## Ge(100)-(2×1), with one OH and one H on each dimer, and every OH on the same side of the row, surface Ge atom (bonded to 3 Ge, and to O of the adsorbate; 1.6 Å below the adsorbate-free surface's top heavy atom) beside reacted hexafluoroacetylacetone (enol) (turned into C5H3F6O3 (with OH from the slab, on Ge)), coverage 0.78 per nm²
r2SCAN ΔSCF on r2SCAN+rVV10 geometries results
remark: its lab check passed, but had no case like this; a 3p hole stands in for the 3d one; other products may be lower
Ge 3d5/2 BE (vs. E_vac of the adsorbate-free surface, one-point calibration to experiment): 34.50 eV
binding energy offset of the germanium 3d5/2 photoemission peak from the substrate's own peak: 0.66 eV
initial-state contribution to the Ge 3d5/2 core-level shift relative to the substrate peak: 0.44 eV
final-state (screening) contribution to the Ge 3d5/2 binding energy shift from the substrate line: 0.22 eV

## amorphous 2:3:1 indium-gallium-zinc oxide, In atom (neighbours O at 2.18, 2.21, 2.23, 2.29 and 2.43 Å; H at 1.72 Å; nearest metal Ga at 3.04 Å; 1.72 Å from the defect) at interstitial H (charge -1; as H on metal; nearest metals In at 1.7 Å, In at 3.0 Å, Ga at 3.1 Å, Ga at 3.3 Å and Ga at 3.6 Å)
LAK on r2SCAN geometries results
remark: such values missed their lab check, which had only other elements; a learned potential made the glass; usually not the lowest form at this charge
¹¹⁵In NQCC (C_Q): -403 MHz
electric-field-gradient (EFG) asymmetry η: 0.17

## a-C:H (36 at.% H, C₉₆H₅₄), reaction C=C + NH3 → C(NH2)-CH of one molecule with one C=C bond, at one 1.36 Å bond picked for a low transition state, with the attacked C bonded to 3 C, and the double bond's other C to 3 C at angles of 117° and 124° to the bond
r2SCAN+rVV10 results
remark: this method missed its lab check on reaction energies; the glass is a bond-switching model
reaction energy ΔE referenced to the isolated molecule and the bare glass, negative if favorable: -0.33 eV

## an extra S atom in amorphous W2N, mean over cells, no tunneling
r2SCAN + harmonic transition-state theory results
remark: not checked against measurements; a site's energy may be too low, if the glass itself settled; the glass itself settled at a saddle, which makes this unsure; a cell of the glass isn't fully settled; the settled glass's own saddles weren't calculated, which makes the barrier unsure; a most stable site has a host atom moved to another place, and a lower one may have been missed; mostly host atoms move at a saddle, so the prefactor is poor; an unconverged hop may be higher; leaves out a cell with no converged saddle; for H in metallic glasses such barriers are mostly above the measured ones; a learned potential made the glass; may be off by several orders of magnitude
log10 diff. coeff. (m²/s) at 25 °C: -71.7
log10 diff. coeff. (m²/s) at 100 °C: -58.6
log10 diff. coeff. (m²/s) at 400 °C: -35.4

## single Sb atom adsorbed at an A-type, square-microfaceted step of Ni(111)
transition-state theory on r2SCAN+rVV10 with RPBE's prefactor results
remark: this method missed its lab check on barriers
hop frequency per pathway on the terrace at 25 °C: 6.9e+09 s⁻¹
hop frequency per pathway on the terrace at 100 °C: 2.1e+10 s⁻¹
hop frequency per pathway on the terrace at 250 °C: 7.2e+10 s⁻¹

## anatase titania, Co dopant on a Ti site (Co_Ti), total magnetization (μB): 4 for q = -1, 3 for q = -2
HISS + one-dimensional multiphonon theory with HSE06 coupling results
remark: the host also self-traps holes; other routes probably dominate; such values missed their lab check badly, and real capture can be far faster
direct non-radiative multiphonon capture cross-section for holes at 300 K, defect initially in charge state -2: 4.7e-21 cm²

## zinc-blende GaSb in F-43m, interstitial H, charge +1, atom: Sb with 1 H at 1.76 Å and 3 Ga at 2.67 Å, 1.8 Å from the defect
r2SCAN ΔSCF results
remark: such values missed their lab check, which had only other elements; one k-point can split like atoms by about 0.3 eV; less sure, as charge may have moved towards the hole
Sb 3d BE shift vs. pristine crystal: 0.80 eV
final-state relaxation contribution to the Sb 3d BE shift from the perfect-lattice value: 0.03 eV

## amorphous Al3O3N, reaction Al-O + H2 → Al-H + H-O of one molecule with one Al-O bond, mean over 3 typical bonds
r2SCAN on r2SCAN+rVV10 geometries results
remark: the same calculation in r2SCAN+rVV10 missed its lab check on reaction energies; a learned potential made the glass; the search is unsure in glasses with a metal; at some sites the attacked bond doesn't fully break
reaction energy ΔE referenced to the isolated molecule and the bare glass, negative if favorable: 2.21 eV

## erbium- and fluorine-doped TiO₂ anatase (1 Er in place of titanium and 1 F in place of oxygen in 16 formula units), lowest-energy configuration found, zero stress, space group Pm, axes of the ideal anatase cell with a ≤ b
r2SCAN+rVV10 results
remark: this method missed its lab check; functionals disagree on whether it's polar; the cell is polar, so this may be a frozen ferroelectric's response
soft-mode frequency along the a axis: 248 cm^-1
frequency of the soft mode polarized along b: 95 cm^-1
frequency of the soft mode polarized along c: 311 cm^-1
soft-mode fraction of the ionic dielectric tensor component ε_ion,aa: 0.58
soft-mode fraction of the ionic dielectric constant along b: 0.15
soft-mode fraction of the ionic dielectric constant along c: 0.28

## Si(110) with a monolayer of hydrogen (one H bound to each top Si), reaction Si-H* + InMe3 → Si-InMe2* + CH4 (ligand exchange on a hydrogen-ended surface), 1.25 nm² surface cell
r2SCAN+rVV10 results
d(In–Si) of the new bond in the product: 2.62 Å

## Ga vacancy with added 3 H near the interface of Si3N4 on the polar faces of Al0.25Ga0.75N, 3.2 Å deep in Al₀.₂₅Ga₀.₇₅N, measured from interface 1, its cation face (0001) adjoining Si₃N₄
HISS results
remark: one site in one model; a broken-symmetry spin state; not checked against measurements
EB (positive = exothermic binding) from 3 atomic H, same charge +1 on both sides of the reaction: 13.88 eV

## carbon in Fd3̄m, (111) cleavage through a layer of interstitial Li, lithium sheet concentration 4.56/nm², equivalent to 1 in every 4 primitive planar cells, neutral supercell, split at an interlayer distance of 1.54 Å
DFT-r2SCAN results
tensile stress across the cleavage plane when rigidly opened by 0.25 Å: 48.2 GPa
tensile stress across the cleavage plane when rigidly opened by 0.45 Å: 57.8 GPa
tensile stress across the cleavage plane when rigidly opened by 0.53 Å: 58.3 GPa
tensile stress across the cleavage plane when rigidly opened by 0.65 Å: 56.5 GPa
tensile stress across the cleavage plane when rigidly opened by 0.9 Å: 42.9 GPa
tensile stress across the cleavage plane when rigidly opened by 1.4 Å: 15.0 GPa

## aqueous cleavage of the Si-O bond of Si(OH)-O at a corner of the cube Si8O12, whose other corners bear H (a cluster model of SiO2) by F⁻, with 3 extra explicit water molecules and 1 M etchant, via an associative route
r2SCAN-D4/SMD//B3LYP-D4 results
remark: this method missed its lab check
Gibbs energy change ΔG for forming the prereaction complex from the separated reactants at 25 °C: 12.4 kJ/mol
Gibbs free energy change at 25 °C from the separated reactants to transition state 1 (Si-F bond-forming step): 41.6 kJ/mol
free energy of the adduct intermediate relative to the isolated reactants at 25 °C: 22.4 kJ/mol

## one adsorbed V atom on an Mo(100) substrate
DFT-PBEsol results
remark: the same calculation in r2SCAN+rVV10 missed its lab check on barriers
lowest hopping diffusion barrier: 0.899 eV

## InAl3P4 in P-43m, Cu on In's site, an ordered alloy
r2SCAN with HSE06 band edges results
remark: this method missed its lab check on levels
zero-phonon energy for hole capture at a centre of charge -2: 1.33 eV
dFC (hole capture, initial charge state -2): 0.18 eV
average vibrational quantum for hole capture by a center of charge -2: 36 meV
S (Huang–Rhys, lower bound) for h⁺ capture at q = -2: 4.9
classical energy barrier for hole capture by multiphonon emission at charge -2: 1.91 eV
emission linewidth at 300 K for hole capture by the -2 charge state: 0.24 eV

## c-boron nitride, Al interstitial defect (Alᵢ), minimum-energy geometry along the jump path
DFT-r2SCAN results
remark: not checked against measurements
lowest eigenvalue of the elastic dipole tensor in charge state +3, with the Fermi level at the VBM (positive for lattice expansion): 36.3 eV
middle of the three eigenvalues of the elastic dipole P, charge state q = +3, Fermi level pinned at the VBM, P > 0 for expansion: 41.7 eV
maximum eigenvalue of the elastic dipole tensor Pij for q = +3 and EF = E_VBM (positive = expansive): 41.7 eV

## substitutional P on the C site with added H near the SiO₂/4H-SiC{0001} interface, interface 1 (SiO₂ on the silicon face, (0001), of 4H-SiC), 3.8 Å into the 4H-SiC
DFT-HSE06 results
remark: one site in one model; the passivant doesn't stay bonded at the defect; not checked against measurements
passivation energy E_pass vs. H₂ molecules at EF = Ev + Eg/2 of 4H-SiC (exothermic if negative): 1.98 eV

## gaseous SiF2(NHtBu), name: (tert-butylamido)difluorosilicon
binary-encounter-Bethe (BEB) theory on G0W0 levels//ωB97X-D3(BJ) results
remark: not checked against measurements
total EI cross section (70 eV): 18.1 Å²
total EI cross section (100 eV): 18.1 Å²
total EI cross section (200 eV): 14.9 Å²
total EI cross section (500 eV): 8.97 Å²
total EI cross section (1000 eV): 5.50 Å²

## m-WO₃(001) (clean), reaction InMe3 → InMe2* + Me* (dissociative adsorption), surface cell area 1.08 nm²
r2SCAN+rVV10 results
remark: this method missed its lab check on barriers; a higher saddle may lie on the way; a lower path may exist; the saddle covers only a later part of the step
activation energy from the start of the reaction path: 0.24 eV
relative energy of the transition state (zero = separated reactants): -0.86 eV
effective energy barrier (largest climb from any state to any later state on the path): 0.24 eV

## gas-phase reaction between IrH(CO)₄ and SiF₂ yielding the insertion product Ir(SiHF₂)(CO)₄
PBE0-D3(BJ)//ωB97X-D3(BJ) results
remark: the same calculation in ωB97M-V missed its lab check on transition metals' reaction enthalpies
reaction enthalpy ΔHr (298 K): -187.6 kJ/mol

## gas-phase dissociative electron attachment e⁻ + SiMe2F(NHSiMe3) → SiMeF(NHSiMe3) + CH3⁻
CCSD(T)//ωB97X-D3(BJ) results
remark: not checked against measurements
thermochemical onset at 0 K: 4.03 eV

## hexagonal La2O3 in P-3m1, N on O's site, net spin 0 μB at charge +7 and 1 μB at charge +6, in a metastable form at charge +7
HISS results
remark: it has rearranged away from the named sites; one charge is never the lowest (negative U); an unsure charge correction; the host itself traps this carrier about as well; this method missed its lab check
(7+/6+) thermodynamic transition level above the valence band edge: 0.39 eV
(7+/6+) thermodynamic transition level below the conduction band edge: 5.50 eV

## titanium disilicide in Fddd, rhodium atoms randomly occupying titanium lattice sites, 11.9 defects per 100 lattice sites, i.e. 36% of the Ti sublattice
DFT-PBEsol results
RMS atomic displacement from lattice sites: 0.11 Å
maximum principal strain across cells, referenced to the volume-matched perfect crystal, with an uncertainty of up to 2 percentage points: 2.8 %

## non-crystalline La₂Si₂O₇, reaction La-O + H2S → La-SH + H-O of one molecule with one La-O bond, one representative bond of length 2.43 Å between the attacked La (bound to 6 O) and the departing O (bound to 1 Si and 2 La, at 116° and 136° to the bond)
PBE0-D3(BJ) on r2SCAN+rVV10 geometries results
remark: not checked against measurements; a learned potential made the glass; other bonds change too; the search is unsure in glasses with a metal
ΔE(free molecule + empty glass → pre-reaction complex): 0.65 eV

## additional silver atom in the amorphous Si₂N₂O matrix, charge q = -1, EF − E_VBM = Eg/2, mean of the per-cell minimum-energy sites
PBEsol on r2SCAN geometries results
remark: not checked against measurements; a learned potential made the glass; the guest binds to a flaw of the glass in some cells
formation energy in the Ag-rich limit (bulk Ag reference): 2.25 eV
solution energy relative to a free Ag atom: -0.83 eV

## Si–N bond cleavage by aqueous OH⁻ in the silicon nitride cluster model Si(NH₂)₃-NH₂, with 2 extra explicit water molecules and 1 M etchant, via an associative route
LC-ωPBE-D3(BJ)/SMD//B3LYP-D4 results
remark: this method missed its lab check; the change with temperature is unreliable; ωB97M-V's Si-N barriers are far below those from measured etch rates
per-bond log10 TST rate (rate in s⁻¹) for 1 M etchant at T = 80 °C: -0.3

## MgZnO2 in Pmc21, Y on Zn's site, an ordered alloy
DD-RSH-CAM results
remark: a further charge may be stable; this method missed its lab check
most positive stable charge state: 1 e
lower limit of the stable charge states: 0.00 e

## amorphous 1:1:2 indium-gallium-zinc oxide, Ga atom (bonded to 4 O; 3.02 Å from the defect) at interstitial H (charge -1; as H on metal; nearest metals Zn at 1.6 Å, Ga at 1.8 Å, Zn at 2.9 Å, Ga at 3.0 Å and Ga at 3.3 Å)
DFT-r2SCAN results
remark: not checked against measurements; a learned potential made the glass; usually not the lowest form at this charge; includes a lasting rearrangement of the glass; without the cell's charged background, about 0.2 eV higher per unit of positive charge; with the core hole its sign may differ
initial-state Ga 1s core-level shift (CLS) from the mean Ga binding energy in the defect-free film: -0.23 eV
defect-induced initial-state shift in the Ga 1s binding energy of the same atom: -0.12 eV

## adsorbed SiH₃ on tetragonal MoSi₂(112) (Si termination, 8.1 Cl/nm² preadsorbed), 1.24 nm² surface supercell
RPBE//rev-vdW-DF2 results
remark: the same calculation in rev-vdW-DF2 missed its lab check on clean surfaces; the surface itself rearranges; the layer rearranges into a higher form than its reference, and a lower one may exist; the layer has a lower arrangement that the search missed; may include a further rebuilding of the surface
E_f (vs. SiH₄(g), H₂(g)): 0.98 eV
adsorption energy difference from the bare surface (positive if weaker): 1.49 eV

## cleavage of AlH(CH₃)₂* into Al(CH₃)₂* and H* on the (111) face of Al/Sc-terminated Al₃Sc predosed with 2.5 Me-amd per square nanometre, 2.03 nm² cell, Me-amd: N,N'-dimethylacetamidinate
rev-vdW-DF2 results
remark: this method puts whole depositions too far uphill
reaction energy relative to isolated adsorbed species, without coadsorbate interactions: -0.26 eV

## a-In-Zn-O (cation ratio In:Zn = 1:2), Zn atom (with a share of the trapped electrons; neighbours O at 1.97, 2.01 and 2.43 Å; nearest metal Zn at 2.43 Å; 1.48 Å from the defect) at an O vacancy (charge 0; the missing O was bonded to 1 In and 3 Zn; nearest metals Zn at 1.5 Å, Zn at 1.7 Å, Zn at 1.8 Å, In at 2.8 Å and In at 2.9 Å)
HSE06 ΔSCF on r2SCAN geometries results
remark: not checked against measurements; a learned potential made the glass
Zn 2p core-level shift (CLS) from the mean Zn binding energy in the pristine film: 0.62 eV

## reaction Ru(chd)(CO)3* → Ru(cyclo[CH2CHCHCHCHCH])(CO)3* + H* on Ru(10-11), chd: 1,3-cyclohexadiene
rev-vdW-DF2 results
remark: this method puts whole depositions too far uphill; an adsorbate's ring lies on the surface, and has nearly left its metal
reaction energy relative to isolated adsorbed species, without coadsorbate interactions: -0.83 eV